Simulation summary

compound; symmetry; functional; DFT-PBE0 energy gap Eg [eV]
witherite (barium carbonate); -; PBE0; 7.05
La2MgGeO6; R-3; PBE0; 6.75